Simulation summary

formula	space group	case	functional	remark	result
rhombohedral perovskite LaAlO$_{3}$	-	O vacancy	HSE06	shallow levels aren't counted	upper limit of the stable charge-state range 2 e; lowest stable charge state 0 e
SnAs$_{4}$Se$_{7}$	P-3m1, no. 164	p-type carriers	HSE06 + spin-orbit coupling	-	600 K Seebeck coefficient when doped to 1e+21 carriers per cubic centimeter 71 μV K⁻¹
Cr$_{2}$FeIr	Immm, no. 71	-	r²SCAN	-	principal component of the electric field gradient at the iridium site 5.19 ×10²¹ V/m²; quadrupole asymmetry parameter for iridium 0.74; absolute value of eQV_zz/h at the iridium nucleus 102 MHz; frequency of the uppermost Ir NQR line 55.7 MHz
Pd$_{3}$Au$_{3}$Al$_{2}$	P-62m, no. 189	-	r²SCAN	-	principal component of the electric field gradient at the gold site -8.52 ×10²¹ V/m²; quadrupole asymmetry parameter for gold 0.36